Computed values

Compound & Symmetry & System & Functional & Remark & Result \\
\hline
NbNiGe & Pnma, orthorhombic & - & r2SCAN meta-GGA & - & RMS atomic displacement (Ge, a axis, 298 K) 0.072 Å; root-mean-square displacement of germanium atoms along b at 298 K 0.063 Å; rms vibrational amplitude of germanium in the c direction at 298 K 0.073 Å \\
Bi$_2$SeS$_2$ & R$\bar{3}$m, rhombohedral & - & r2SCAN + SOC & The undoped crystal's own electrons and holes change the coefficient by 10 μV/K or more up to 10¹⁹ per cm³ at 600 K and up to 10²⁰ at 900 K, and the second set's often at heavier doping and lower temperature too. Those values, of which some even have their sign reversed, hang on the gap, and on giving electrons and holes the same relaxation time. r2SCAN usually makes a gap too narrow. HSE06 gives these bands a gap of 0.62 eV & conductivity-to-relaxation-time ratio (undoped, a direction, 300 K) 0.00093 ×10¹⁸ per Ω m s; conductivity-to-relaxation-time ratio (undoped, a direction, 600 K) 0.17 ×10¹⁸ per Ω m s; conductivity-to-relaxation-time ratio (undoped, a direction, 900 K) 1.2 ×10¹⁸ per Ω m s; conductivity-to-relaxation-time ratio (undoped, c direction, 300 K) 0.00019 ×10¹⁸ per Ω m s; conductivity-to-relaxation-time ratio (undoped, c direction, 600 K) 0.036 ×10¹⁸ per Ω m s; conductivity-to-relaxation-time ratio (undoped, c direction, 900 K) 0.25 ×10¹⁸ per Ω m s \\
Zn2CrN3 & Cmc21 & at 300 K & r2SCAN meta-GGA & - & phononic part of the thermal conductivity for heat flow along the crystallographic a axis 23 W/mK; κ$_L$ along b 24 W/mK; κ$_{ph}$ ∥ c 25 W/mK \\
Ba$_2$SmSbO$_6$ & Fm$\bar{3}$m, cubic & mobile holes (h⁺) & HSE06 hybrid DFT & - & peak τ-scaled power factor σS²/τ at 300 K 34 ×10¹⁰ W/(m K² s); peak τ-scaled power factor σS²/τ at 600 K 60 ×10¹⁰ W/(m K² s); peak τ-scaled power factor σS²/τ at 900 K 74 ×10¹⁰ W/(m K² s) \\
ZrSnTe & P4/nmm, tetragonal & Zr 3d core-level photoemission, reference: zirconium, in space group 194 & r2SCAN meta-GGA & - & E$_B$ referred to the Fermi level 180.11 eV; core-level shift (CLS) 1.31 eV; initial-state contribution to the core-level shift 1.41 eV; final-state relaxation component of ΔBE -0.10 eV \\
Ba2GeSe4 & P21/m & electrons & r2SCAN + SOC & - & thermopower S with 1e+18 carriers/cm³ at 600 K -571 μV/K; thermopower S with 1e+19 carriers/cm³ at 600 K -376 μV/K; thermopower S with 1e+20 carriers/cm³ at 600 K -197 μV/K; thermopower S with 1e+21 carriers/cm³ at 600 K -52 μV/K \\
SrCaZnAsP & Cmc2$_1$, orthorhombic & - & r2SCAN + SOC & The undoped crystal's own electrons and holes change the coefficient by 10 μV/K or more up to 10¹⁸ per cm³ at 900 K, and the second set's often at heavier doping and lower temperature too. Those values hang on the gap, and on giving electrons and holes the same relaxation time. r2SCAN usually makes a gap too narrow. HSE06 gives these bands a gap of 1.39 eV & electrical conductivity per relaxation time σ/τ of the undoped material at 600 K 0.00010 ×10¹⁸ per Ω m s; electrical conductivity per relaxation time σ/τ of the undoped material at 900 K 0.0067 ×10¹⁸ per Ω m s \\
orthorhombic FeGaO$_3$ & - & - & r2SCAN+U and HSE06 & - & frequency of the strongest IR mode 429 cm^-1; band strength A of the most intense IR absorption 573 km/mol; infrared intensity sum 4221 km/mol; highest polar longitudinal optical phonon frequency 759 cm^-1 \\
zircon-type HoVO$_4$ & - & - & r2SCAN meta-GGA & - & rms atomic displacement of holmium per Cartesian direction at 0 K 0.030 Å; rms atomic displacement of vanadium per Cartesian direction at 0 K 0.036 Å; rms atomic displacement of oxygen per Cartesian direction at 0 K 0.060 Å \\
Na$_2$ZnSi$_3$O$_8$ & P2$_1$, monoclinic & - & r2SCAN meta-GGA & - & wavenumber of the most intense Raman band 612 cm^-1; integrated intensity of the strongest Raman line as a percentage of the total 15; Raman efficiency (strongest line) 14 ×10⁻⁹ per cm per sr; total Raman scattering efficiency 90 ×10⁻⁹ per cm per sr; average high-frequency dielectric constant ε$_∞$ 2.48 \\
Li$_2$PdP$_2$O$_7$ & Imma, orthorhombic & at 300 K & r2SCAN meta-GGA & - & frequency at 50% cumulative lattice thermal conductivity 57 cm^-1; frequency at 90% cumulative lattice thermal conductivity 175 cm^-1 \\
Ag2FeF5 & Immm & - & r2SCAN+U & - & computed electronic band gap 1.9 eV \\